Calculated properties

Formula; Symmetry; Case; Method; Charge-state transition level (+/−) referenced to the VBM [eV]; Charge-state transition level (+/−) under the CBM [eV]
MgGa2Se2S2; No. 166; N_Se center; HSE06; 0.68; 1.70